Formula & Space group & System & Theory & Remark & Result \\
\hline
the aqueous oxidation of the Zn-Se bond of Zn(OH)(H2O)2-SeH (a cluster model of ZnSe) by Br2 & - & 3 further explicit waters, etchant at 1 mol/L, multistep oxidation & LC-ωPBE-D3(BJ)/SMD//B3LYP-D4 & this method missed its lab check; the metal has fewer neighbors than in many solids, so may react far more easily than its film; the metal may hold too few waters; ωB97M-V's barriers on metals are below measured ones & activation free energy at 25 °C (largest rise from the reactants or any earlier minimum) 8.4 kJ/mol; base-10 logarithm of the per-bond Eyring rate in s⁻¹ at 25 °C and an etchant concentration of 1 mol L⁻¹ 11.3 \\
amorphous indium gallium zinc oxide with an atomic ratio of In:Ga:Zn = 3:2:1 & - & Zn atom (bonded to 5 O; 3.55 Å from the defect) at interstitial H (charge +1; as a hydroxyl; nearest metals Ga at 2.4 Å, Ga at 2.6 Å, Ga at 2.6 Å, In at 2.6 Å and In at 2.9 Å) & LAK on r2SCAN geometries & such values missed their lab check; a learned potential made the glass & ⁶⁷Zn NMR quadrupolar coupling parameter C_Q -10.2 MHz \\
the reaction Al(C2H5)3* → Al(C2H5)2* + C2H5* on Al/Rh-terminated RhAl(110) precovered with 9.9 F per nm² & - & 1.01 nm² cell & r2SCAN+rVV10//rev-vdW-DF2 & the same calculation in rev-vdW-DF2 missed its lab check on clean surfaces' barriers; the surface itself rearranges; the layer rearranges into a lower form than its reference; it may split as it lands; the layer has a lower arrangement that the search missed; counts from the reactant's rearranged layer; the top may be too high, as its layer is in a higher form than the reactant's; the search may have missed a lower arrangement of the layer; may include a further rebuilding of the surface & energy barrier for the surface reaction from the adsorbed initial state 0.15 eV \\
reaction [Rh(H2O)6]³⁺ + C3H3N2⁻ ⇌ [Rh(C3H4N2)(OH)(H2O)4]²⁺ + H2O in aqueous solution & - & ligand, in any protonation state: pyrazole & ωB97M-V/SMD//B3LYP-D4 with no outer waters & this method missed its lab check; the method's mean absolute error on like measurements is 9.3 log units & log10 K_assoc at T = 25 °C 34.4; ΔrG° at 25 °C -196.5 kJ/mol \\
CH3Cl* → CH3* + Cl* on Al/Cu-terminated η2-CuAl(001) (axes b < c < a) & - & - & r2SCAN+rVV10//rev-vdW-DF2 & not checked against measurements & reaction energy at infinite separation of the adsorbed species -2.26 eV \\
zinc blende AlN with Be on 4.17% of the cation sites and Ti on 4.17% of the cation sites & - & stress-free, one quasi-random Al44Be2Ti2N48 cell & r2SCAN+rVV10 & - & mean Bader charge on Al atoms 2.49 e; mean Bader charge on Ti atoms 2.03 e; mean Bader charge on Be atoms 1.73 e; mean Bader charge on N atoms -2.44 e \\
gas-phase reaction between Ga(C2H5)3 and CF3 yielding Ga(C2H4)(C2H5)2 and CHF3 by abstraction & - & - & transition-state theory with Eckart tunneling on ωB97M-V//ωB97X-D3(BJ) & - & decadic logarithm of the fraction of reactive collisions in the infinite-pressure limit at 100 °C -7.2; decadic logarithm of the fraction of reactive collisions in the infinite-pressure limit at 200 °C -6.9; decadic logarithm of the fraction of reactive collisions in the infinite-pressure limit at 300 °C -6.6; decadic logarithm of the fraction of reactive collisions in the infinite-pressure limit at 400 °C -6.4 \\
(101)-oriented alpha-cristobalite SiO2 with 4.9 Q3 Si-OH surface sites per nm² & - & band of the symmetric C-H stretch of CH3 bonded to Si (3 modes per cell) at the reacting site before the step O-SiMe3* + WF6 → O-WF5* + SiMe3F (earlier: SiMe3(NMe2) binds at O-H and loses NMe2 as HNMe2), 1.6 nm² supercell & r2SCAN+rVV10 & such values missed their lab check in r2SCAN+rVV10 & intensity-weighted band centre (harmonic) 3008 1/cm; Morse estimate of the anharmonic vibrational wave number 2882 1/cm; harmonic wavenumber after deuteration (H → D) 2162 1/cm \\
ordered GeSe0.75S0.25 & P-1 & Mg_i center, ordered alloy & DD-RSH-CAM & - & closest magnesium–sulfur distance, charge state +2 2.39 Å \\
amorphous InGaO_x (In/Ga = 2/1) & - & In atom (bonded to 6 O; 3.74 Å from the defect) at an O vacancy holding two H (charge 0; as two H on metals; the missing O was bonded to 2 In and 1 Ga; nearest metals Ga at 1.9 Å, In at 2.0 Å, In at 2.1 Å, In at 3.4 Å and In at 3.8 Å) & HSE06 on r2SCAN geometries & such values missed their lab check, which had only other elements; a learned potential made the glass; the structure isn't a minimum in HSE06; includes a lasting rearrangement of the glass; the sign means little, as η is near 1 & quadrupole coupling constant C_Q of ¹¹⁵In 304 MHz \\
Si0.5Ge0.5(100), with OH on each dimer's Si and H on its Ge, on alternate sides of the row & - & surface Ge atom (bonded to H and 3 Ge; 2.8 Å below the adsorbate-free surface's top heavy atom) beside reacted F2 (split into 2 × F (on Si)), coverage 0.82 per nm² & r2SCAN ΔSCF on r2SCAN+rVV10 geometries & one random arrangement of the alloy; a 3p hole stands in for the 3d one; other products may be lower & Ge 3d5/2 binding energy (referenced to the vacuum level of the adsorbate-free surface, calibrated to one measured line) 33.24 eV; Ge 3d5/2 core-level shift with respect to the substrate line -0.07 eV; Ge 3d5/2 initial-state shift vs. the substrate line -0.23 eV; core-hole screening contribution to the Ge 3d5/2 BE shift relative to the substrate signal 0.16 eV \\
gaseous CrCp(NH2) & - & name: amido(cyclopentadienyl)chromium & binary-encounter-Bethe (BEB) theory on Hartree-Fock orbitals with an ωB97M-V threshold & not checked against measurements & total ionization cross section at an incident electron energy of 50 eV 15.7 Å²; total ionization cross section at an incident electron energy of 70 eV 16.7 Å²; total ionization cross section at an incident electron energy of 100 eV 16.4 Å²; total ionization cross section at an incident electron energy of 200 eV 13.3 Å²; total ionization cross section at an incident electron energy of 500 eV 7.99 Å²; total ionization cross section at an incident electron energy of 1000 eV 4.90 Å² \\
amorphous In-Zn oxide (In:Zn = 5:1) & - & Zn atom (bonded to 4 O; 3.81 Å from the defect) at an O vacancy (charge +2; the missing O was bonded to 3 In; nearest metals In at 2.3 Å, In at 2.5 Å, In at 3.0 Å, In at 3.6 Å and In at 3.7 Å) & r²SCAN & not checked against measurements; a learned potential made the glass; includes a lasting rearrangement of the glass; without the cell's charged background, about 0.2 eV higher per unit of positive charge; with the core hole its sign may differ & ΔEB(Zn 1s, initial state) with respect to the pristine-film Zn average -0.40 eV; ΔEB(Zn 1s, initial state) with respect to the same site in the defect-free cell -0.12 eV \\
gallium nitride & - & Ca_Ga-In_Ga pair, charge 0, spin 1/2, about C1 symmetry, nucleus: Ga with 4 N at 1.93 to 1.96 Å, 1.96 Å from the atom with the most spin & r2SCAN on HSE06 geometries & - & e²qQ/h for ⁶⁹Ga 18.1 MHz; site spin magnetisation (Voronoi-cell integration) -0.008 electrons \\
amorphous Ga-Zn oxide (Ga:Zn = 1:1) & - & Zn atom (bonded to 4 O at 1.95 to 2.05 Å) (the higher in coupling of 2 such), defect-free, quenched sample 5 & r2SCAN with semicore states & such values missed their lab check; a learned potential made the glass & ⁶⁷Zn NMR quadrupolar coupling parameter C_Q 15.8 MHz \\
unpassivated Ge(111)-2×2 surface with germanium adatoms & - & reaction Si3H8(g) → Si3H7* + H* (dissociative adsorption; Si3H7 goes to the Ge rest atom and H to the Ge adatom) at an adatom and the nearest rest atom (bare Ge and bare Ge), surface cell area 1.66 nm² & transition-state theory on rev-vdW-DF2//r2SCAN+rVV10 & r2SCAN+rVV10 missed its lab check on barriers & lg(k/s⁻¹), adsorbed state → TS, at 300 °C 5.1; lg(k/s⁻¹), adsorbed state → TS, at 400 °C 5.9; lg(k/s⁻¹), adsorbed state → TS, at 500 °C 6.5 \\
an O vacancy near the interface of HfO2/SiO2 on Si(110) & - & 0.5 Å into the amorphous SiO2 from interface 1, the upper (110) face of Si against SiO2, total charge +1, reaction: among the atoms of Si-H-Si, a step that breaks Si-H and forms Si-Si and O-H & HISS & one path at one site in one model; the products have a lower arrangement; not checked against measurements & reaction energy, ΔE 0.26 eV \\
H2* dissociation to 2 H* on C6H6/Mo(321) at a coverage of 1.8 C6H6/nm² & - & 1.67 nm² surface supercell & r2SCAN+rVV10//rev-vdW-DF2 & not checked against measurements; it may split as it lands & reaction energy at infinite separation of the adsorbed species -1.25 eV \\
zinc-blende GaAs & F-43m & B on Ga's site next to O on As's site, charge -1, Cs symmetry, atom: the defect's O, with 1 B and 1 Ga as neighbours & r²SCAN & - & valence angle ∠(B–O–Ga) 141 ° \\
cubic scandium oxide & - & N_i center, Δμi = 0 for all elements, relative to the elemental phases & HSE06 & a lower state may be missing; not checked against measurements & formation energy at the VBM for charge state -1 7.43 eV \\
zinc oxide & - & Co_Zn center, total spin moment of 4 μB in the +1 charge state and 3 μB in the 0 charge state & HISS & such barriers missed their lab check, and real ones can be far lower & electron capture barrier Eb (classical, CCD, initial charge state q = +1) 0.39 eV; non-radiative electron-capture barrier by Marcus theory, starting from charge state +1 0.37 eV; classical hole-capture energy barrier from the crossing of the configuration-coordinate curves, initial charge 0 0.01 eV; Marcus barrier for hole capture in charge state 0 0.01 eV \\
BiSbTe3 & P2/m & Si_i center, ordered alloy & DD-RSH-CAM & an unsure finite-size correction; a lower state may be missing; spin-orbit coupling matters here, and is left out; a charge may not be stable; this method missed its lab check & (+4/+2) transition level above the valence band 0.24 eV; (+4/+2) transition level below the conduction band 0.23 eV \\
amorphous In-Ga-Zn oxide (In:Ga:Zn = 10:1:1) & - & O atom (neighbours In at 2.06 Å (which has 5 O), In at 2.11 Å (5 O), In at 2.15 Å (5 O)), defect-free, quenched sample 5, 1 eV broadening, energy scale calibrated to ZnO's measured peak & r2SCAN with a full core hole & such values missed their lab check; a learned potential made the glass & O K-edge absorption onset at a cross section of 0.25 Mb 530.98 eV; centre of gravity of the oxygen K-edge X-ray absorption spectrum over 528–548 eV 538.38 eV; O K-edge XAS peak position (1st of 3 peaks) 533.5 eV; O K-edge XAS peak position (peak 2 of 3) 538.3 eV; O K-edge absorption peak energy (3rd of 3 peaks) 542.4 eV \\
reaction AlH2(EtCp)* → AlH2* + (EtCp)* on Al/Ru-terminated RuAl(110) & - & - & optB88-vdW//rev-vdW-DF2 & the same calculation in rev-vdW-DF2 missed its lab check; close to its periodic image, so may depend on the cell's size; the barrier may be too low, as DFT didn't follow the whole path & ETS relative to the gas-phase reactant -2.88 eV \\
amorphous In-Zn oxide (In:Zn = 1:5) & - & O atom (bonded to 4 Zn; 3.13 Å from the defect) at an O vacancy (charge 0; the missing O was bonded to 1 In and 3 Zn; nearest metals In at 2.1 Å, Zn at 2.2 Å, Zn at 2.5 Å, Zn at 2.7 Å and Zn at 3.1 Å) & LAK on r2SCAN geometries & such values missed their lab check; a learned potential made the glass; it may ionize in a larger cell; the sign means little, as η is near 1 & ¹⁷O C_Q -2.21 MHz \\
hydroxylated HfO2(001) of the monoclinic phase, with 7.6 bridging OH groups per nm² & - & reaction O-H* + O-AlMe(OiPr)* → (O)2Al(OiPr)* + CH4 (later ligand exchange; following O-H* + AlMe2(OiPr) → O-AlMe(OiPr)* + CH4; the grafted Al is bonded to two O and one OH of the surface), 1.06 nm² surface cell & transition-state theory on HSE06-D3(BJ)//r2SCAN+rVV10 & r2SCAN+rVV10 missed its lab check on barriers & log₁₀ k at 100 °C (barrier crossing, k in s⁻¹) 0.9; log₁₀ k at 200 °C (barrier crossing, k in s⁻¹) 3.5; log₁₀ k at 300 °C (barrier crossing, k in s⁻¹) 5.2; log₁₀ k at 400 °C (barrier crossing, k in s⁻¹) 6.3 \\
MgZnO2 (Pmc21) with 12.5% of the Mg sites occupied by W (2.6×10²¹ cm⁻³) & - & atomically ordered alloy, neutral dopants on a regular lattice, r2SCAN cell of the dopant-free crystal, SOC off & LAK on r2SCAN geometries & not checked against measurements; the host is distorted throughout the cell & calculated mean position of the majority-spin W d level in the band gap with respect to the valence band top 2.28 eV; calculated Ed,min − EV for the majority-spin W d level in the gap 1.72 eV; calculated top of the majority-spin W d level in the gap above the valence band edge 2.49 eV; occupancy of the majority-spin W d-like gap state 100 %; W-projected weight of the spin-majority W d gap state 65 % \\
amorphous indium gallium zinc oxide with an atomic ratio of In:Ga:Zn = 2:3:1 & - & O atom (bonded to 3 In; to 4 In without the defect; 3.41 Å from the defect) at an O vacancy (charge 0; the missing O was bonded to 1 In and 2 Ga; nearest metals Ga at 1.6 Å, In at 1.7 Å, Ga at 2.8 Å, Ga at 3.2 Å and Ga at 3.6 Å) & r²SCAN & such values missed their lab check; a learned potential made the glass; includes a lasting rearrangement of the glass & ¹⁷O C_Q 1.91 MHz; quadrupolar asymmetry parameter ηQ 0.62 \\
amorphous indium gallium zinc oxide with an atomic ratio of In:Ga:Zn = 1:1:4 & - & nearest metal to an H on metal at an O vacancy holding one H (charge -1; with two electrons trapped on metals) & HSE06 on r2SCAN geometries & such values missed their lab check; a learned potential made the glass; most sites may ionize in a larger cell; some sites include a lasting rearrangement of the glass; most sites are probably less stable than at charge +1 & mean absolute ⁶⁷Zn quadrupolar coupling constant C_Q over 16 sites where that atom is Zn 23.4 MHz; minimum magnitude of the ⁶⁷Zn quadrupolar coupling constant C_Q over 16 sites where that atom is Zn 7.0 MHz; ⁶⁷Zn C_Q magnitude (max of 16 Zn sites) 51.1 MHz; spread (1 s.d.) in the absolute value of the nuclear quadrupole coupling constant C_Q of ⁶⁷Zn among 16 sites where the atom is zinc 10.6 MHz; ⟨abs(C_Q)⟩ of ⁶⁷Zn over 3 sites bonded to 2 O and 1 H 36.5 MHz; ⟨abs(C_Q)⟩ of ⁶⁷Zn over 12 sites bonded to 3 O and 1 H 20.6 MHz \\
ZrSiO4 & I41/amd & La on Zr's site next to La on Zr's site, charge +2, spin 2, about C2 symmetry, nucleus: O with 1 Si at 1.66 Å, 1 Zr at 2.15 Å and 1 La at 2.73 Å, 5.14 Å from the atom with the most spin, mean of 2 alike & HSE06 & the defect's images may have set the spin's place & ¹⁷O principal hyperfine coupling constant (smallest in magnitude) 4.01 MHz; ¹⁷O A-tensor eigenvalue of intermediate magnitude 4.42 MHz; largest-magnitude principal value of the ¹⁷O hyperfine tensor -56.5 MHz; core contribution to the ¹⁷O Fermi contact term 17.1 MHz \\
the reaction SiH2I* → SiHI* + H* on Sc/Si-terminated ScSi(010) (axes c < a < b) & - & - & harmonic transition-state theory on RPBE//rev-vdW-DF2 & a bond is so stretched that an adsorbate may be little more than its pieces; the barrier may be far too high, as the path may not begin at the reactant's lowest pose; only an estimate, as no saddle converged; a reactant or product has no intact minimum & log10 of the forward rate constant in s⁻¹ at 200 °C 10.4; log10 of the forward rate constant in s⁻¹ at 300 °C 10.9; log10 of the forward rate constant in s⁻¹ at 400 °C 11.2 \\
the reaction Si3H8* → SiH3SiH2SiH2* + H* on Si-terminated C54-TiSi2(111) precovered with 4.4 CH3CH(CH3)O per nm² & - & 1.36 nm² cell & optB88-vdW//rev-vdW-DF2 & the same calculation in rev-vdW-DF2 missed its lab check on clean surfaces' barriers; the surface itself rearranges; the layer rearranges into a higher form than its reference, and a lower one may exist; the layer has a lower arrangement that the search missed; the saddle has no imaginary mode on a rigid slab; counts from the reactant's rearranged layer; the top may be too high, as its layer is in a higher form than the reactant's; the search may have missed a lower arrangement of the layer; the barrier may be too low, as DFT didn't follow the whole path & reverse barrier referenced to the products adsorbed separately 1.86 eV \\